Computed values

crystal; system; functional; remark; result
the reactant complex of the gas-phase protolysis Ti(CH3)Cl3 + H2O2 → Ti(OOH)Cl3 + CH4; singlet; PBE0-D3(BJ)//ωB97X-D3(BJ); not checked against measurements; relative enthalpy ΔH at 298 K (isolated reactants taken as zero) -36.4 kJ mol⁻¹
bare Mo(110) surface; "C atom (in C5H5; bonded to H and 2 C, and to Mo of the surface) of the adsorbed product of the step CoCp2 → Co(C5H5)* + C5H5*, surface coverage 0.89 nm⁻²"; RPBE ΔSCF on r²SCAN+rVV10 geometries; "not checked against measurements; the product may have lower forms"; XPS chemical shift of C 1s vs. C bonded to 4 H in CH4(g) (adsorbate-free surface work function added) -2.32 eV